[HSE06] h-boron nitride (space group P6_3/mmc), B–O complex (B_N–O_N), at the measured lattice, charge 0, spin 1/2, about C1 symmetry, nucleus: N with 3 B at 1.44 to 1.45 Å, 3.25 Å from the atom with the most spin: isotropic ¹⁴N hfcc = 3.37 MHz, nitrogen-14 anisotropic hyperfine parameter (A∥ − a)/2 = 0.84 MHz, ¹⁴N nuclear quadrupole coupling constant = -0.11 MHz, asymmetry parameter η = 0.15, net unpaired spin inside the atomic Voronoi polyhedron = 0.017 electrons, s contribution to the site's PAW-sphere spin magnetisation = 0.001 electrons
[harmonic transition-state theory on RPBE//rev-vdW-DF2] reaction Ru(CH2CHCHCH2)(PhEt)* → Ru(CH2CHCHCH2)* + PhEt* on Ru(0001) precovered with 7.5 CO per nm², 1.59 nm² cell, PhEt: ethylbenzene (remark: may be too fast, as any rise to the separated fragments isn't counted): log10 of the reactive sticking coefficient at 300 °C, neglecting site blocking by the layer = -39.1
[HSE06] beta-silicon nitride (space group P6_3/m), Re on the Si site, charge +2, spin 1/2, about Cs symmetry, nucleus: Si with 4 N at 1.70 to 1.78 Å, 3.03 Å from the atom with the most spin, mean of 2 alike (remark: the isotropic part lacks core polarization): ²⁹Si A-tensor principal component of least magnitude = -20.0 MHz, median-magnitude eigenvalue of A(²⁹Si) = -20.3 MHz, largest-magnitude principal value of the ²⁹Si hyperfine tensor = -27.6 MHz
[r²SCAN] interstitial H at the coincidence interface of C54 TiSi2(001) with N-terminated wurtzite AlN(000-1), solute density one per 0.79 nm², 4:9 coincidence cell, 0.1° rotation, AlN strained by 2.5% and 1.9%, cell setting with a shortest and c longest (remark: this method missed its lab check; an idealized interface, with no sites tried inside the AlN; on the faces it's nearly two separate defects; the conductor would break within itself first; the fracture surfaces are metastable; includes a transfer of charge that parted faces wouldn't have): Rice-Wang ΔW_sep per solute, solute retained on the cleaved AlN surface (< 0 embrittling) = -2.22 eV, change in interfacial work of separation ΔW_sep per area, solute on the AlN side after fracture = -0.45 J/m2
[r2SCAN-D4//ωB97X-D3(BJ)] CO⁺ + Cr(CO)4(OH2) + 2e⁻ fragmentation channel of gas-phase Cr(CO)5(OH2) under electron impact (remark: not checked against measurements): reaction threshold energy from thermochemistry at 0 K = 15.42 eV
[LAK on r2SCAN geometries] reduced-density amorphous InGaZnO4 (ρ = 4.75 g cm⁻³), O atom (neighbours Zn at 1.89 Å (which has 4 O), Zn at 1.99 Å (4 O), Zn at 2.01 Å (4 O), In at 2.21 Å (5 O); 3.47 Å from the defect) at an O vacancy holding one H (charge 0; as H on metal; the missing O was bonded to 3 In; nearest metals In at 1.8 Å, In at 2.0 Å, In at 2.2 Å, Zn at 3.1 Å and Zn at 3.3 Å) (remark: a learned potential made the glass; it may ionize in a larger cell; this form is never the stable one in HSE06): atomic s spin population ρs in the PAW sphere = 0.004 electrons, p contribution to the atom's net spin in its projector augmented-wave (PAW) sphere = 0.034 electrons
[r²SCAN] MoSi2 (space group I4/mmm), K migration by the vacancy mechanism, on Si's site, paired with a vacancy of Si: QB(K, TS) from Bader charge analysis = 0.44 e, magnetic moment of K at the transition state = 0.02 μ_B, relaxation volume ΔV_rel at the transition state = 11.4 Å^3, d_min(K-Mo) at the TS = 2.45 Å, d_min(K-Si) at the TS = 2.69 Å
[RPBE//rev-vdW-DF2] RhF6 adsorbed on Si-terminated MnP-type RhSi(011) (axes b < a < c) precovered with 20.2 Rh per nm², 1.58 nm² cell (remark: the same calculation in rev-vdW-DF2 missed its lab check on clean surfaces; an adsorbed state may be short-lived): adsorption energy (negative values indicate binding) = -4.40 eV
[PBEsol] aluminum (space group Fm-3m), Ag randomly substituted for Al, 12.0 defects per 100 lattice sites: typical dNN(Ag–Ag) = 2.92 Å, typical separation of Ag from its nearest Al neighbour = 2.81 Å, typical dNN(Al–Al) = 2.82 Å
[TASK] In vacancy close to the In0.5Ga0.5As(110)/Al2O3 interface, 2.6 Å from interface 2 on the In0.5Ga0.5As side, lower In0.5Ga0.5As (110) abutting Al2O3, 4×As coordination (remark: one site in one model; one charge is only metastable; includes a wider rearrangement of the stack; the defect moves or rebonds away from this site; not converged with the cell's size; an unsure charge correction; the same calculation in HSE06 missed its lab check): Fermi level position above the In0.5Ga0.5As VBM where the stable charge state changes between 0 and -1 = -1.78 eV
[HISS] N on Si's site near the interface of pseudomorphic Si0.75Ge0.25 on Si(001), distance from interface 1 into the Si0.75Ge0.25: 0.3 Å (remark: one site in one model; the same calculation in HSE06 missed its lab check): Fermi level position above the Si0.75Ge0.25 VBM where the stable charge state changes between +1 and 0 = 0.12 eV, Fermi level position above the Si0.75Ge0.25 VBM where the stable charge state changes between 0 and -1 = 0.84 eV
[rev-vdW-DF2] reaction AlH(CH3)2Cl(a) + Cu(a) → AlH(CH3)Cl(a) + Cu(CH3)(a) on Al/Cu-terminated (001) η2-CuAl (axis setting b < c < a) (remark: this method puts whole depositions too far uphill): reaction energy with each species adsorbed separately = -0.48 eV
[rev-vdW-DF2 + harmonic transition-state theory] inward hopping of F at the Cu (110) facet, 1.8 F atoms/nm², from the most stable surface site to the most stable site 2.15–4.3 Å below the surface (remark: not checked against measurements; has an imaginary mode, so a lower structure may lie near; a whole plane shifted sideways, so it may depend on the slab's size; the saddle leads to a state with a displaced host atom): decimal logarithm of the rate constant k in reciprocal seconds at 200 °C = -21.8, decimal logarithm of the rate constant k in reciprocal seconds at 300 °C = -15.8, decimal logarithm of the rate constant k in reciprocal seconds at 400 °C = -11.6
[LAK on r2SCAN geometries] amorphous In-Ga-Zn oxide (In:Ga:Zn = 3:2:1), O atom (bonded to 3 In and 1 Ga; 3.96 Å from the defect) at an O vacancy holding one H (charge +1; as H on metal; the missing O was bonded to 1 In, 1 Ga and 1 Zn; nearest metals Ga at 1.7 Å, In at 2.0 Å, Zn at 3.2 Å, Ga at 3.2 Å and In at 3.7 Å) (remark: such values missed their lab check; a learned potential made the glass; includes a lasting rearrangement of the glass): C_Q(¹⁷O) = 2.06 MHz
[HSE06 on r2SCAN geometries] amorphous Ga-Zn oxide (Ga:Zn = 5:1), O atom (bonded to 3 Ga; 2.60 Å from the defect) (the lower in coupling of 2 such) at an O vacancy with one H 2.4 Å away (charge -1; as H on metal; the missing O was bonded to 2 Ga and 1 Zn; the metals nearest to the vacant site are Ga at 1.5 Å, Zn at 1.7 Å, Ga at 2.1 Å, Ga at 2.6 Å and Ga at 2.9 Å) (remark: such values missed their lab check; a learned potential made the glass; metals trap two of the electrons): C_Q(¹⁷O) = 6.28 MHz
[HSE06-D3(BJ)] amorphous SiO2 with 4.1 OH/nm², band of the Si-O stretch of O bonded to Hf and Si (mixed with the antisymmetric Hf-O stretch of O bonded to Hf and Si; the lower in wavenumber of 2 such; one mode per cell) at the reacting site after the step (O)2HfCl2* + H2O → (O)2HfCl(OH)* + HCl (earlier: HfCl4 binds at O-H and loses Cl as HCl, then the grafted group loses Cl as HCl to another O-H), 1.5 nm² supercell (remark: one small patch, and a learned potential made the glass; the product may have lower forms): average bond length for the stretching mode = 1.595 Å
[r2SCAN+rVV10//rev-vdW-DF2] H2O2 on EtCp-precovered Ir(111) (1.9 EtCp/nm²), 1.61 nm² surface supercell (remark: the same calculation in rev-vdW-DF2 missed its lab check on clean surfaces; the clean surface's cell may differ in width; it binds differently on the clean surface): adsorption energy penalty vs. the clean surface (positive = weaker binding) = -0.05 eV
[binary-encounter-Bethe (BEB) theory on G0W0 levels//ωB97X-D3(BJ)] gaseous InMe(hfac), name: (hexafluoroacetylacetonato)(methyl)indium (remark: not checked against measurements): electron energy E_max at peak ionization cross section = 98 eV
[ωB97M-V/SMD//B3LYP-D4] Sn-O bond breaking in Sn(OH)3-OIn(OH)2(H2O) by aqueous H3PO4, as a cluster model of an oxide of In, Ga, Zn or Sn (IGZO, ITO and the like), 3 added explicit waters, c(etchant) = 1 mol/L, via initial addition of the new group to the metal (remark: this method missed its lab check; includes the metal's uptake of water; the metal may hold too few waters; forms with a further bridge, which can be much lower, were left out): electronic energy of TS2 (H transfer) relative to the separated reactants = -192.4 kJ mol⁻¹, electronic energy of IM2 (uncleaved, with a new non-water group attached to the metal) relative to the sum of the isolated reactant energies = -192.3 kJ mol⁻¹, relative electronic energy of TS3 (Sn-O scission, separated reactants set to zero) = -181.7 kJ mol⁻¹
[HSE06] indium phosphide, Na on the In site, charge -1, spin 1/2, about C3v symmetry, nucleus: P with 4 In at 2.56 Å, 3.86 Å from the atom with the most spin, mean of 3 alike (remark: the isotropic part lacks core polarization): weakest principal phosphorus-31 hyperfine coupling = 9.42 MHz, intermediate-magnitude principal value of the ³¹P hyperfine tensor = 10.2 MHz, strongest principal phosphorus-31 hyperfine coupling = 65.7 MHz
[r²SCAN] a-In–Ga–Zn–O with cation ratio In:Ga:Zn = 3:1:2, H atom (neighbours In at 1.98 Å (which has 4 O), In at 2.08 Å (5 O); nearest O at 2.53 and 2.58 Å) at an O vacancy with one H 3.3 Å away (charge -1; as H on metal; the missing O was bonded to 3 In and 1 Zn; the metals nearest to the vacant site are In at 1.7 Å, In at 2.1 Å, In at 2.5 Å, In at 2.7 Å and Zn at 3.7 Å) (remark: such values missed their lab check, which had only other elements; a learned potential made the glass; it may ionize in a larger cell; metals trap two of the electrons, and in HSE06 such forms are almost never as stable as charge +1): ²H quadrupole coupling constant C_Q = 0.037 MHz, electric field gradient asymmetry parameter = 0.13
[r2SCAN on HSE06 geometries] β-gallium oxide, Li–N complex (Li_Ga–N_O), charge +2, spin 1/2, on the Ga site with 4 O at a mean 1.84 Å and the O site with 3 Ga at a mean 1.87 Å, about C1 symmetry, nucleus: Ga with 3 O at 1.80 to 1.86 Å and 1 N at 2.06 Å, 2.06 Å from the atom with the most spin: ⁶⁹Ga quadrupolar coupling constant CQ = 61.9 MHz, net unpaired spin inside the atomic Voronoi polyhedron = 0.005 electrons
[r2SCAN on HSE06 geometries] zinc-blende Si0.5Ge0.5, Au on the Si site, an ordered alloy, charge +1, spin 1, about C1 symmetry, nucleus: Au with 4 Ge at 2.49 to 2.53 Å, part of the defect and with the most spin (remark: transition-metal guests' couplings missed their lab check; the ground state is unsure; the orbital term is left out, and may be large): A_iso(¹⁹⁷Au) = -36.6 MHz, gold-197 anisotropic hf parameter b (A∥ = a + 2b) = -6.85 MHz
[ωB97M-V/SMD//B3LYP-D4] transition state for anionic OH⁻ cleavage of the Mo-O bond in the MoO3 model cluster MoO2(OH)-OMoO2OH, in aqueous solution, 4 further explicit waters, etchant at 1 mol/L, hydrolysis; at this point: Mo-O breaks: Wiberg index of the scissile Mo–O bond to the leaving group = 0.05, IAO atomic charge at the Mo centre = 1.90 e, leaving O atom charge (IAO) = -0.78 e